Task: estimate the DD-PBE0 on HSE06 geometries result for a Fe–Au defect pair (Fe<sub>i</sub>–Au<sub>Si</sub>) in silicon (Si) (charge -1, spin 2, about Cs symmetry, nucleus: Si with 4 Si at 2.33 to 2.43 Å and 1 Fe at 2.41 Å, 2.41 Å from the atom with the most spin, mean of 2 alike) (remark: the ground state is unsure).
Answer: spin density integrated over the atom's Voronoi cell 0.070 electrons